DFT results

Within transition-state theory on r2SCAN+rVV10 (no better than guessing on published processes), the initial uptake of W(CO)6 with no inhibitor on pristine W(110) compared with an amorphous Si3N4 surface carrying 4.3 NH2 and 4.3 NH groups per nm² (precursor at 10 Pa) (remark: this method missed its lab check on sticking probabilities; first steps on ideal surfaces, not a film's selectivity; one patch of a glass that a learned potential made; the slab has a lower form; this approach missed its lab check on selectivity; uptake on W(110) may be too high) is found to have a log10 of the ratio of the uptake rate on W(110) to that on Si3N4 at 150 °C of 14.0, a log10 of the ratio of the uptake rate on W(110) to that on Si3N4 at 250 °C of 12.2 and a log10 of the ratio of the uptake rate on W(110) to that on Si3N4 at 350 °C of 11.0. Within HSE06, P_S in hexagonal CdS (remark: not checked against measurements) is found to have a highest thermodynamically stable charge state of 3 e and a lowest value of q among the stable charge states of -1 e. A vacancy of Ga in beta-Ga2O3 (C2/m) (on the Ga site with 4 O neighbours at a mean 1.84 Å, net spin 2 μB at charge +1 and 1 μB at charge 0) was studied in HISS (remark: the same atoms are lower as another defect; one charge is never the lowest (negative U); the host also self-traps holes; such values missed their lab check), where its vertical emission energy for recombination of a valence band hole with the defect in charge state 0 equals 0.90 eV and its optical ionization energy (vertical) for hole detrapping from charge +1 equals 3.88 eV. Within RPBE//rev-vdW-DF2, dissociation of adsorbed SiH2I into adsorbed SiH2 and an adsorbed I atom on Ni-terminated δ-Ni2Si(100) (axes b < a < c) (remark: not checked against measurements; a pose with a barely broken bond is lower) is found to have a ΔE_rxn (species adsorbed separately) of -0.16 eV. Al on Hf's site in HfO2 (Pca21) (charge 0, spin 1/2, about C1 symmetry, nucleus: Al with 6 O at 1.91 to 2.01 Å, part of the defect, 1.97 Å from the atom with the most spin) was studied in r2SCAN on HSE06 geometries (remark: a lower, rearranged state exists; the electron may be partly the host's own), where its ²⁷Al quadrupolar coupling constant equals 3.02 MHz and its Voronoi atomic spin population ρ equals -0.009 electrons. N2H4/Mo(110) was studied in rev-vdW-DF2, where its shortest interfacial N–Mo bond, adsorbate N to surface Mo equals 2.29 Å, its N–H bond length in the adsorbate equals 1.03 Å and its N–N bond length in the adsorbate equals 1.47 Å. Within DD-RSH-CAM, Cr_In in ZnInGaO4 (#160) (remark: this charge state isn't settled) is found to have a Cr–O nearest-neighbour bond length for charge +2 of 1.86 Å, a chromium displacement from the lattice site in the +2 charge state of 0.11 Å, a Cr–O nearest-neighbour bond length for charge +1 of 1.91 Å, a chromium displacement from the lattice site in the +1 charge state of 0.00 Å, a Cr–O nearest-neighbour bond length for charge 0 of 2.05 Å and a chromium displacement from the lattice site in the 0 charge state of 0.01 Å. A free-standing 0.57 nm diameter [100] nanowire of Ag (#225) (6 atoms per repeat) was studied in r2SCAN (remark: not checked against measurements), where its energy ΔE above the bulk crystalline phase (T = 0 K) equals 0.885 eV atom⁻¹ and its excess energy per unit nominal surface area at 0 K equals 1.16 J m⁻². the reaction 9/2 Mo3Si(s) + Mo(PF3)6(g) → 17/4 Mo3P(s) + 7/4 MoP(s) + 9/2 SiF4(g) was studied in r2SCAN+rVV10//rev-vdW-DF2 (remark: this method missed its lab check, putting depositions too far uphill), where its electronic energy change of the reaction, ΔE equals -14.80 eV, its reaction free energy at 200 °C with each gas at 1 bar equals -17.44 eV, its reaction free energy at 300 °C with each gas at 1 bar equals -17.94 eV and its reaction free energy at 400 °C with each gas at 1 bar equals -18.43 eV. An O atom (bonded to 1 In and 3 Zn; 3.67 Å from the defect) at interstitial H (charge -1; as H on metal; nearest metals Zn at 1.7 Å, Zn at 1.8 Å, In at 2.2 Å, Zn at 3.3 Å and Zn at 3.3 Å) in non-crystalline In-Zn oxide of metal composition In:Zn = 1:1 was studied in r2SCAN (remark: not checked against measurements; a learned potential made the glass; usually not the lowest form at this charge; includes a lasting rearrangement of the glass; without the cell's charged background, about 0.2 eV higher per unit of positive charge; with the core hole its sign may differ), where its O 1s XPS binding energy shift (initial-state approximation) referenced to the mean of all O sites in the defect-free film equals 0.66 eV and its initial-state ΔBE(O 1s) vs. the same atom without the defect equals 0.06 eV. Within r2SCAN, P replacing Si at the (113) twin boundary in C54-phase TiSi2 (substituting for Si 2.1 Å from the boundary plane, one solute atom per 0.72 nm², with a the shortest axis and c the longest) (remark: not checked against measurements) is found to have a segregation energy from substitutional solution in the TiSi2 bulk (negative when the solute is bound) of -0.10 eV. the short-circuited Al(110)/Pca2_1-Hf0.5Zr0.5O2(001)/Al(110) heterostructure (8 cation planes thick, ordered alloy, fcc Al strained to fit the film, abrupt single-domain model, polarization counted from cubic fluorite) was studied in r2SCAN+rVV10 (remark: the same calculation in HSE06 missed its lab check; the electrode is strained by up to 6.9%; an electrode reconstructed), where its electron Schottky barrier height with polarization pointing away from the interface equals 1.01 eV, its φBn at the interface where P points from the film into the electrode equals 1.31 eV, its hole barrier Φh at the interface with negative bound polarization charge equals 3.61 eV and its hole Schottky barrier height with polarization pointing toward the interface equals 3.31 eV.